DFT results

With WC, we obtain for monoclinic Hg4Ba3Ge2 (C2/m, #12) (remark: doubtful: it includes the strain energy of another functional's geometry) a heat of formation of -0.55 eV per atom.

With DFT (LDA), we obtain for Fe3ZnCd2 (P4/mmm) a heat of formation of 0.26 eV per atom.

Calculations on CsPH (P1) with DFT-r2SCAN yield a heat of formation of -0.44 eV per atom.

Calculations on triclinic Zn2SrK2Se3S (P-1, #2) with DFT-HSE06 yield a heat of formation of -1.34 eV per atom.

Calculations on rhombohedral CuNiSrSi (R3m, #160) with r2SCAN-L (remark: doubtful: it includes the strain energy of another functional's geometry) yield a heat of formation of -0.38 eV per atom.

Calculations on tetragonal HgCaSr4 (P4/mmm, #123) with DFT-HSE06 yield a heat of formation of -0.18 eV per atom.

With DFT-PBEsol, we obtain for tetragonal Tl2Ni2PtIrTi2 (P-4m2, #115) a heat of formation of -0.21 eV per atom.

With DFT-HSE06, we obtain for monoclinic Fe2S3 (P21/m, #11) (remark: doubtful: it relaxed to a cell whose proportions differ from the given one's by over 8%) a heat of formation of -0.28 eV per atom.

Calculations on tetragonal GeSb2Se4 (I-4m2, #119) with DFT-r2SCAN yield a heat of formation of -0.14 eV per atom.

With SevenNet-l3i5 (machine-learned potential), we obtain for ErAgSn (P-62m) a heat of formation of -0.56 eV per atom.

With DFT-r2SCAN, we obtain for hexagonal ZrHfN2 (P-6m2, #187) (initially P3m1) a heat of formation of -1.96 eV per atom.

With optB88-vdW, we obtain for orthorhombic Sn6V2Nb (C222, #21) (remark: doubtful: it includes the strain energy of another functional's geometry) a heat of formation of 0.11 eV per atom.

With DFT-HSE06, we obtain for tetragonal Pt9FeV2 (P4/mmm, #123) (remark: doubtful) a heat of formation of -0.61 eV per atom.

Calculations on Cr3Ni5 (Cmmm) with DFT (LDA) (remark: doubtful) yield a heat of formation of 0.03 eV per atom.

Calculations on monoclinic Sn2Zn2Au2Sc3 (Cm, #8) with DFT-PBEsol yield a heat of formation of -0.62 eV per atom.

With DFT-PBEsol, we obtain for KMoOsO6 (P312) (remark: doubtful) a heat of formation of -1.58 eV per atom.